Simulation summary

monoclinic Br₆I₅Rb₇V₂ (C2/m)
functional: r2SCAN+U
crystal density: 3.61 g cm⁻³
decomposition energy (negative if stable): 48 meV/atom

K4Pt5In3 (Amm2)
functional: r2SCAN
crystal density: 9.03 g cm⁻³
decomposition energy (negative if stable): 68 meV/atom
cohesive energy (E_coh): 3.57 eV per atom
density of states at the Fermi energy: 0.43 per eV per atom

K3RhO4 (I-42m)
functional: r2SCAN
net magnetization: 0.00 μB per atom

rhombohedral strontium nickel oxide (Sr₃Ni₂O₆) (R3̄c)
functional: HSE06
calculated energy gap: 3.03 eV

tetragonal AsLaPSn (P4/nmm), no spin
functional: r2SCAN
heat of formation: -0.86 eV per atom

CdPt(BO3)2 (R-3)
functional: r2SCAN+rVV10
heat of formation: -1.81 eV per atom

Ca4SbAsO (I4mm)
functional: r2SCAN
net magnetization: 0.00 μB per atom

tetragonal manganese vanadium oxide (Mn₁₅V₂O₂₀) (P4̄)
functional: r2SCAN+U
crystal density: 4.00 g cm⁻³
decomposition energy (negative if stable): 52 meV/atom